DFT-r2SCAN gives AlNb₂B₆ [#191] an absorption of a small sphere in water (400 to 700 nm) of 14 μm²/μm³ and an absorption of a small sphere in water (700 to 1350 nm) of 5.0 μm²/μm³.